Simulation summary

Au₇O₄Tl [C2/m] | GGA-PBE | mean distance from the Tl site to its 2 nearest neighbours: 2.717 Å
OSeTiTl [Pmm2] | GGA-PBEsol (remark: doubtful) | mean distance from the Tl site to its 2 nearest neighbours: 3.108 Å